Crystal; Symmetry; Theory; Remark; Result; experiment
CsNbS3; Amm2, orthorhombic; r2SCAN; doubtful: it relaxed to a cell whose proportions differ from the given one's by over 8%; formation enthalpy -1.27 eV per atom; -
InBi; F-43m; PBEsol; -; ΘD (elastic) 139.5 K; InBi (B10 tetragonal, P4/nmm): Debye temperature = 140 K (calorimetric, low-temperature limit)